Calculated properties

formula & space group & case & method & remark & result \\
\hline
hexagonal scandium iridium arsenide Sc6IrAs2 & P-62m & (10-10) face, 19.0 Å thick film & r2SCAN+D3(BJ)-ATM+SOC & - & mean density of states in a window of roughly ±0.2 eV centred on E_F 1.025 states/eV per atom \\
rhombohedral GaIn3P2Sb2 & R3m & (11-20) face, 10.8 Å thick film & HSE06 & doubtful: it includes the strain energy of another functional's geometry & surface energy γ 0.5 J m-2 \\
rhombohedral MgSc2Hf intermetallic & R-3m & - & SevenNet-0 (machine-learned potential) & - & elastic stiffness coefficient c44 14.34 GPa; Poisson's ratio from the Hill-averaged bulk and shear moduli 0.382; polycrystalline longitudinal sound velocity 3.774 km s⁻¹; speed of sound (shear waves, polycrystal) 1.648 km s⁻¹; Debye temperature Θ_D from the average sound velocity 192.2 K \\
tetragonal LaYAgCu intermetallic & P4mm & (110) face, 7.5 Å thick film & PBEsol & - & WF 3.2 eV \\